DFT results

PBEsol run on ordered Cs0.5Rb1.5SbF5 [Amm2, no. 38] finished: E_f = -2.6 eV/atom
PBEsol+SOC run on CoMn intermetallic [Pm-3m, no. 221] finished: DOS within ~0.4 eV of E_F = 0.898 states/eV per atom, largest on-site spin moment = 2.793 Bohr magnetons, maximum absolute m_orb over all atomic sites = 0.041 Bohr magnetons
PBEsol run on MgBeSn2P2As2 [P1, no. 1] (remark: doubtful) finished: electron effective mass = 0.22 m_0
optB86b-vdW run on ordered Na0.5Li0.5NiO2 [P-1, no. 2] finished: DOS within ~0.4 eV of E_F = 0.294 states/eV per atom, DOS spin polarization near E_F = 59.47 %, largest on-site spin moment = 0.745 Bohr magnetons
HSE06 run on Eu2SeTe [Pmmn] (remark: doubtful) finished: calculated electronic band gap = 0.3 eV
PBEsol run on Mo2RhAl intermetallic [Pmmm, no. 47] (remark: without LO-TO splitting) finished: highest optical phonon frequency at Γ = 348 cm⁻¹
PET-MAD-S 1.6 (machine-learned potential) run on RuCu8 intermetallic [I4/mmm, no. 139], pressure: 3 GPa finished: atomic volume = 12 Å^3/atom
MACE-MPA-0 (machine-learned potential) run on yttrium cobalt telluride (Y2Co2Te) [P-6m2, no. 187] finished: G_VRH = 33.17 GPa, Young's modulus (Voigt–Reuss–Hill average) = 86.89 GPa, c11 = 118.6 GPa, c12 = 62.76 GPa, c13 = 47.91 GPa, c33 = 130.8 GPa
r2SCAN+D3(BJ)-ATM run on cesium lithium zirconium selenide (Cs2Li2ZrSe4) [C222, no. 21] (remark: doubtful: it includes the strain energy of another functional's geometry) finished: E_f = -1.6 eV/atom
HSE06 run on NaBrF2 [P63/mmc, no. 194] (remark: without LO-TO splitting) finished: highest optical phonon frequency at Γ = 530 cm⁻¹
PET-OMAD-S (machine-learned potential) run on Nb3Te [Pm-3n] finished: bulk modulus B = 173 GPa
PBEsol run on KHS [P21/m], -1.2% biaxial strain in the (001) plane (remark: without LO-TO splitting) finished: highest optical phonon frequency at Γ = 2549 cm⁻¹
LDA run on Rh2ZnAl intermetallic [Fm-3m, no. 225], ε = +2% along [001], all other strain components zero finished: lowest zone-centre optic mode frequency (negative when imaginary) = 186.4 cm⁻¹
HSEsol run on Ca2SnTe3 [Immm] finished: calculated smallest direct gap = 1.530 eV
r2SCAN+D3(BJ) run on Hg3Bi2I2 [P-1] finished: calculated density = 7.945 g cm⁻³, nearest-neighbor distance averaged over all atoms = 2.848 Å, lattice parameter along the a axis = 4.466 Å, cell parameter along the b axis = 7.098 Å, unit cell dimension c = 9.123 Å, average of the 5 shortest interatomic distances from the Bi site = 3.090 Å
r²SCAN run on strontium yttrium silicide (SrYSi) [P4/nmm, no. 129] finished: E_f = -0.5 eV/atom
r²SCAN run on V2Al3 [C2/m], -1% uniaxial strain along [001] finished: lowest zone-centre optic mode frequency (negative when imaginary) = 203.4 cm⁻¹
HSE06 run on chromium molybdenum ruthenium silicide (CrMo2Ru6Si3) [Immm, no. 71] (remark: doubtful: the cell isn't fully relaxed) finished: E_f = -0.4 eV/atom
HSE06 run on RaMgPH [P3m1, no. 156] finished: E_f = -0.8 eV/atom
PBEsol run on lithium magnesium zirconium selenide (Li2MgZrSe4) [P2/m, no. 10] finished: electron effective mass = 0.32 m_0
LDA run on PbSnSTe [P21/m, no. 11] finished: E_f = -0.4 eV/atom
LDA run on barium calcium zinc antimonide (BaCaZnSb2) [Cmc21, no. 36] (remark: doubtful: the gap is so narrow that the bands may be crossed or inverted) finished: calculated smallest direct gap = 0.316 eV
r²SCAN run on ordered K0.25Na0.25Li0.5BeSb0.75P0.25 [Cm, no. 8] finished: Debye temperature Θ_D from the average sound velocity = 335.7 K
rVV10 run on HfSn2S3Se3 [P3m1, no. 156] finished: bulk modulus B = 36 GPa
HSE06 run on ScAu2Ga4 intermetallic [R-3m, no. 166] finished: atomic volume = 18 Å^3/atom
r²SCAN run on CaTaIr2Al intermetallic [I-4m2, no. 119] finished: ρ_0 × λ (∥ c) = 12.79 10⁻¹⁶ Ω m²
AM05 run on La6IrO12 [R-3], +1.6% uniaxial strain along [0001] finished: magnetic moment = 0.2 μ_B/atom
SOGGA11 run on Mo2In3Sb [Fmm2] finished: atomic volume = 22 Å^3/atom
PBEsol run on tantalum niobium tungsten carbide (Ta3NbW2C3) [P3m1, no. 156] finished: atomic volume = 13 Å^3/atom
PBEsol run on Hf3TiCN2 [I4mm, no. 107] finished: c33 = 437.3 GPa, c44 = 127.4 GPa, ν_H = 0.265, longitudinal sound speed in the polycrystalline material = 5.835 km/s, shear sound speed (polycrystalline) = 3.298 km/s, Debye temperature Θ_D from the average sound velocity = 467.6 K
PBEsol run on In5AlP4As2 [P3m1, no. 156] finished: m_h* (harmonic average over directions) = 0.142 m_0, G_VRH = 31.52 GPa, Young's modulus (Voigt–Reuss–Hill average) = 81.49 GPa, c11 = 111.0 GPa, c12 = 47.74 GPa
r²SCAN run on K3RbMgAs2 [R3m] finished: lowest zone-centre optic mode frequency (negative when imaginary) = 37.41 cm⁻¹